Computed values

DFT (r2SCAN) run on Na₆InSn₂ (space group R3̄m, #166) finished: mean Bader atomic volume of sodium = 12.4 Å^3, mean Bader atomic volume of indium = 53.1 Å^3, mean Bader atomic volume of tin = 69.9 Å^3